Computed values

Crystal; Space group; Method; Enthalpy of formation [eV per atom]
barium platinum germanide (Ba₂PtGe₃); P6/mmm, No. 191; DFT (r2SCAN); -0.81